According to r2SCAN, V2CrMoPt8 (Fmmm) (remark: not the ground state; doubtful) has a formation enthalpy of -0.47 eV per atom.
At the vdW-DF3-opt1 level, Pb2SnCl6 (R-3m, rhombohedral) shows a formation enthalpy of -1.23 eV per atom.
At the optB88-vdW level, HfZrAg (P4/nmm, tetragonal) shows a formation enthalpy of -0.05 eV per atom.
According to r2SCAN, YScTi (I4mm, tetragonal) has a formation enthalpy of 0.19 eV per atom.
At the PBEsol level, Sn2SiC3 (Imm2, orthorhombic) shows a formation enthalpy of 0.46 eV per atom.
According to PBEsol, YHfAg4 (Cmmm, orthorhombic) has a formation enthalpy of -0.19 eV per atom.
According to PBEsol, WPt2Ni (Pmmm) has a formation enthalpy of -0.25 eV per atom.
According to OFR2, In2Al2N3As (Cm, monoclinic) (remark: doubtful: it includes the strain energy of another functional's geometry) has a formation enthalpy of -0.49 eV per atom.
According to r2SCAN+D3(BJ), Cu2TeI6 (R-3, rhombohedral) has a formation enthalpy of -0.37 eV per atom.
According to r2SCAN, Pb6S2Te3Se (Cm, monoclinic) has a formation enthalpy of -0.58 eV per atom.
At the SevenNet-0 (machine-learned potential) level, PtAlO2 (R-3m, rhombohedral) shows a formation enthalpy of -1.93 eV per atom.
At the vdW-DF-cx level, CGeSi (C2/m, monoclinic) (remark: doubtful: it includes the strain energy of another functional's geometry) shows a formation enthalpy of 0.39 eV per atom.
According to HSE06, TiMnPt2 (I4/mmm, tetragonal) has a formation enthalpy of -0.94 eV per atom.
According to WC, Al4NP2As (P-4m2) (remark: doubtful: it includes the strain energy of another functional's geometry) has a formation enthalpy of -0.59 eV per atom.
According to HSE06, CaMgIn2 (Fm-3m, cubic) has a formation enthalpy of -0.33 eV per atom.
At the vdW-DF3-opt1 level, In3Al3P5Sb (Cm, monoclinic) (remark: doubtful: it includes the strain energy of another functional's geometry) shows a formation enthalpy of -0.33 eV per atom.
At the HSE06 level, VW3CN3 (Amm2, orthorhombic) shows a formation enthalpy of -0.42 eV per atom.
At the r2SCAN level, K3TaSe3S (Cm) shows a formation enthalpy of -1.35 eV per atom.
At the r2SCAN level, Hf3VSi4 (Pmmm) shows a formation enthalpy of -0.36 eV per atom.
At the HSE06 level, TaMoCo6 (P-6m2, hexagonal) (remark: doubtful: it includes the strain energy of another functional's geometry) shows a formation enthalpy of 0.44 eV per atom.
According to PBEsol, LiIrS2 (R-3m, rhombohedral) has a formation enthalpy of -0.74 eV per atom.
According to r2SCAN, Ti2Mn2Al3Ga (I4mm) (remark: doubtful) has a formation enthalpy of -0.39 eV per atom.
According to LDA, ordered PbSe0.2Te0.8 (C2/m, monoclinic) (remark: doubtful: it includes the strain energy of another functional's geometry) has a formation enthalpy of -0.36 eV per atom.
According to HSE06, La6As2SbP3 (C2/m, monoclinic) has a formation enthalpy of -1.74 eV per atom.